Calculated properties

We ran transition-state theory on HSE06-D3(BJ)//r2SCAN+rVV10 on the reaction O-H* + WF6 → O-WF5* + HF (first ligand exchange) on hydroxylated monoclinic HfO2(-111) surface with terminal and bridging OH densities of 2.3 and 2.3 nm⁻², respectively (surface supercell of 1.31 nm²) (remark: r2SCAN+rVV10 missed its lab check on barriers; other bonds change too) and found that its log10 of the rate constant of crossing the barrier in s⁻¹ (from the adsorbed state, 100 °C) is 2.2, its log10 of the rate constant of crossing the barrier in s⁻¹ (from the adsorbed state, 200 °C) is 4.5, its log10 of the rate constant of crossing the barrier in s⁻¹ (from the adsorbed state, 300 °C) is 6.1 and its log10 of the rate constant of crossing the barrier in s⁻¹ (from the adsorbed state, 400 °C) is 7.2. When the reaction Si-O-H* + SiCl4 → Si-O-SiCl3* + HCl (next cycle's ligand exchange; following O-H* + SiCl4 → O-SiCl3* + HCl and then O-SiCl3* + H2O → O-SiCl2(OH)* + HCl and then O-SiCl2(OH)* + H2O → O-SiCl(OH)2* + HCl and then O-SiCl(OH)2* + H2O → O-Si(OH)3* + HCl; the grafted Si is bonded to one O of the surface) on α-cristobalite SiO2(101) with a single-silanol density of 4.9 nm⁻² (simulation cell of area 1.63 nm²) is calculated with transition-state theory on HSE06-D3(BJ)//r2SCAN+rVV10 with a CCSD(T) cluster correction (remark: r2SCAN+rVV10 missed its lab check on barriers; a higher saddle may lie on the way), the log10 of the rate constant of crossing the barrier in s⁻¹ (from the adsorbed state, 300 °C) is 3.5 and the log10 of the rate constant of crossing the barrier in s⁻¹ (from the adsorbed state, 400 °C) is 4.7.